Computed values

InGaZnO4 [P2/m], interstitial Ga, with its cations ordered, net spin 0 μB at charge +3 and 1 μB at charge +2, in a metastable form at charge +3 by DD-r²SCAN (remark: the same atoms are lower as another defect; one charge is never the lowest (negative U); such values missed their lab check) → vertical optical transition energy for electron ionization at q = +2 2.06 eV, vertical PL energy, valence band hole captured by the defect at q = +2 2.03 eV
α-cristobalite SiO2(101) with 4.9 single silanols per nm², reaction O-Zr(C5H5)(NMe2)2* → O-Zr(C5H5)(NMeCH2)* + HNMe2 (hydrogen transfer between ligands; following O-H* + ZrCp(NMe2)3 → O-Zr(C5H5)(NMe2)2* + HNMe2; the grafted Zr is bonded to one O of the surface), 1.63 nm² cell by RPBE//r²SCAN+rVV10 (remark: not checked against measurements) → reaction barrier 1.44 eV, reverse activation energy from the adsorbed products 0.73 eV